We ran r2SCAN+U on EuCu3Mn4O12 (space group Im-3) and found that its average net Bader charge per Eu atom is 2.03 e, its average net Bader charge per Cu atom is 1.23 e, its average net Bader charge per Mn atom is 1.98 e and its average net Bader charge per O atom is -1.14 e.

We ran r2SCAN+U on MnSn(BO3)2 (space group R-3) and found that its electron mass m* in the basal (ab) plane is 0.52 m_0 and its electron effective mass along [001] is 1.0 m_0.

We ran r2SCAN meta-GGA on Ca4Pt3Ge (space group Pmm2, no. 25) and found that its unscreened Drude ħω_p is 3.26 eV, its smallest principal Drude plasma energy ħω_p is 1.54 eV, its lowest plasmon frequency is 11.22 eV, its solar absorptance at zero transmittance is 51 %, its visible light transmittance of a 10 nm film is 36 % and its width of the hyperbolic region is 0.00 eV.

When Rb2SnTe2Se (space group P-1) is calculated with r2SCAN+rVV10, the V_zz(Sn) is -11.2 ×10²¹ V/m², the asymmetry parameter of the electric field gradient at Sn is 0.90, the V_zz(Se) is -31.0 ×10²¹ V/m² and the asymmetry parameter of the electric field gradient at Se is 0.35.

We ran r2SCAN meta-GGA on Ta2Nb5Ru (space group Pbam, no. 55) and found that its lightness in the CIE L*a*b* color space is 82, its a* (CIELAB colour) is -1, its b* (CIELAB color) is 3 and its C*_ab is 3.

When NaTl2PS4 (space group I-42m, no. 121) is calculated with r2SCAN+rVV10, the ΔH_f is -0.67 eV per atom.

We ran r2SCAN meta-GGA on LaTiSbO6 (space group P312, no. 149) and found that its V_zz(O) is 5.99 ×10²¹ V/m², its asymmetry parameter of the electric field gradient at O is 0.37, its O NQCC (absolute value) is 3.71 MHz and its highest-frequency O NQR line is 1.08 MHz.

When Nb2Pt9Ag (space group P4/mmm) is calculated with r2SCAN meta-GGA, the C11 is 337 GPa, the C12 is 200 GPa, the C13 is 203 GPa, the C33 is 324 GPa, the C44 is 114 GPa and the C66 is 113 GPa.

When LiUTiSe4 (space group Imma, no. 74) is calculated with r2SCAN meta-GGA, the ΔH_f is -1.47 eV per atom.

When Y5Pd6In11 (space group Cmmm) is calculated with r2SCAN meta-GGA, the Fermi-level density of states is 0.34 per eV per atom.

When MgPtNpO6 (space group P-31c, no. 163) is calculated with HSE06 hybrid DFT, the calculated minimum direct energy gap is 3.26 eV.

We ran r2SCAN meta-GGA on RhPd2In3 (space group P4/mmm) and found that its average net Bader charge per Rh atom is -0.70 e, its average net Bader charge per Pd atom is -0.61 e and its average net Bader charge per In atom is 0.64 e.